We ran DD-RSH-CAM on strontium astatide (SrAt₂) [P-3m1] (keeping the CaAt₂ lattice) and found that its calculated smallest direct gap is 4.717 eV. We ran r2SCAN+D3(BJ) on CBrN [Pmmn] and found that its electron effective mass is 0.73 m_e. When AgAlSe2O8 [C2/m] is calculated with DFT (PBEsol) (remark: without LO-TO splitting), the highest zone-center phonon is 919 cm-1. When Ba₂ZnSeO₆ [Fm-3m] is calculated with MACE-MPA-0 (machine-learned potential), the lowest optical phonon at the zone centre (negative if imaginary) is 102.5 cm⁻¹. We ran DFT-LDA on Rh3IrAl4 [P4/mmm] (-1% biaxial strain in the (110) plane) and found that its density of states within about 0.2 eV of the Fermi level is 0.292 states/eV per atom. When CsClF [I4/mmm] is calculated with DFT (PBEsol), the bulk modulus is 20 GPa. When Zr₂N₂O [I4/mmm] (+2% (100) biaxial strain) is calculated with HSE06 hybrid DFT, the calculated band gap is 2.9 eV. When Ru₄IrPdGe₂ [P-4m2] is calculated with SevenNet-l3i5 (machine-learned potential), the formation energy is 0.0 eV/atom. When Cu₂ZnO₄ [I4₁/a] (-2.4% (001) biaxial strain) is calculated with DFT (PBEsol) (remark: doubtful), the electron effective mass is 1.64 m_e. We ran PET-OMat-S (machine-learned potential) on TiCo₂Zn₃ [Cmmm] and found that its shear modulus (Hill average) is 45.48 GPa, its Young's modulus (Hill average) is 121.4 GPa, its Poisson's ratio (Hill average) is 0.335, its longitudinal speed of sound in a polycrystal is 4.912 km/s, its transverse speed of sound in a polycrystal is 2.447 km/s and its elastic Debye temperature is 346.0 K. When NiCo₅Ge₃ [P6₃/mcm] (at 6 GPa) is calculated with DFT (PBEsol), the volume is 11 Å³/atom. When V₃S₂Se₄ [P3m1] is calculated with DFT-LDA (remark: doubtful: it includes the strain energy of another functional's geometry), the formation energy is -0.8 eV/atom. We ran r2SCAN meta-GGA on K₃RbPbP₂ [R3m] and found that its volume is 40 Å³/atom. When Heusler TaCo₂Al is calculated with DFT (PBEsol), the orbital moment of the most magnetic element is 0.053 μB. When MnHgCl₂ [C2/m] is calculated with SevenNet-0 (machine-learned potential) (remark: doubtful: it relaxed to a cell whose proportions differ from the given one's by over 8%), the volume is 31 Å³/atom. We ran r2SCAN meta-GGA on InGa6As7 [R3] and found that its formation energy is -0.4 eV/atom. We ran GFN1-xTB (tight binding) on AlGa3N4 [Pmm2] and found that its bulk modulus is 97 GPa. When B8 aluminum phosphide (-0.75% (11-20) biaxial strain) is calculated with r2SCAN meta-GGA, the volume is 16 Å³/atom. When a two-dimensional crystal of ScGeBiTe₄ is calculated with WC, the calculated smallest direct gap is 0.900 eV. We ran evGW0@PBEsol on C20H14N4 [P-1] and found that its calculated smallest direct gap is 4.085 eV. When ZrTa7 [P4/mmm] is calculated with EAM (force field), the volume is 19 Å³/atom. We ran HSE06 hybrid DFT on Ca₂IrO₄ [I4/mmm] (remark: doubtful: the cell isn't fully relaxed) and found that its calculated band gap is 0.0 eV. We ran r2SCAN+rVV10 on Sr₂CdO₂I₂ [C2/m] and found that its density is 5.347 g/cm³, its mean distance to the nearest neighbour is 2.505 Å, its lattice constant a is 12.34 Å, its lattice constant b is 4.152 Å, its lattice constant c is 8.308 Å and its β of the conventional cell is 123.2 °. We ran TASK on VMo₂O₈ [P-3m1] and found that its magnetic moment is 0.1 μB/atom.